We ran vdW-DF3-opt2 on Bi_Sb (next to 4 In) in ordered In0.8Al0.2As0.6Sb0.4 (space group #160) (site fraction 1/8) (remark: doubtful: it includes the strain energy of another functional's geometry) and found that its substitutional energy is 0.41 eV.